formula	symmetry	method	volume [Å³/atom]
hexagonal Ga1 Sc2 Tc3	P6₃/mmc, #194	DFT (PBEsol)	16